Simulation summary

According to DFT (r2SCAN), an O atom (bonded to 2 In and 2 Zn; 3.39 Å from the defect) at an O vacancy with one H 2.5 Å away (charge -1; as H on metal; the missing O was bonded to 3 In and 1 Zn; the metals nearest to the vacant site are In at 1.6 Å, In at 1.8 Å, Zn at 2.7 Å, In at 2.7 Å and In at 3.3 Å) in amorphous InGaZnO_x (In/Ga/Zn molar ratio 5/1/3) (remark: not checked against measurements; a learned potential made the glass; metals trap two of the electrons, and in HSE06 such forms are almost never as stable as charge +1; without the cell's charged background, about 0.2 eV higher per unit of positive charge; with the core hole its sign may differ) has an O 1s XPS binding energy shift (initial-state approximation) referenced to the mean of all O sites in the defect-free film of 0.21 eV and an initial-state O 1s core-level shift (CLS) from the same atom's binding energy in the pristine structure of -0.12 eV. At the DD-RSH-CAM level, the point defect Br_P in GaAl3P4 (P-43m, cubic) (alloy with an ordered atomic arrangement) (remark: this charge state isn't settled) shows a r_min(Br–Al), charge state q = +2 of 2.64 angstrom, a distance of the Br atom from the lattice site, charge +2 of 0.04 angstrom, a r_min(Br–Al), charge state q = +1 of 2.62 angstrom, a distance of the Br atom from the lattice site, charge +1 of 0.06 angstrom, a r_min(Br–Al), charge state q = 0 of 2.57 angstrom and a distance of the Br atom from the lattice site, charge 0 of 0.03 angstrom. According to r2SCAN+rVV10, a single Pt adatom on 3% biaxially tensile-strained Cu(100) (remark: not checked against measurements) has a minimum activation energy for surface diffusion by hopping of 1.114 eV and an adatom–surface atom exchange barrier, Eex of 0.510 eV. According to hybrid DFT (HSE06), oxygen vacancy near the a-La2O3/a-HfO2 interface (within a-HfO2, 4.1 Å beyond interface 2, first shell of 3 Hf) (remark: one site in one model; a metastable level; the glass itself may hold the carrier; this method missed its lab check; includes rebonding) has a vertical trap level ET − EV(a-La2O3) for charge 0 → -1 of 4.92 eV, a reorganisation energy released in charge state -1 after vertical charge transition from 0 of 0.67 eV, a vertical trap level ET − EV(a-La2O3) for charge -1 → 0 of 3.28 eV, a reorganisation energy released in charge state 0 after vertical charge transition from -1 of 0.97 eV and a mass-weighted atomic displacement on charge capture or emission, ΔQ (0/-1) of 5.0 amu^½ Å.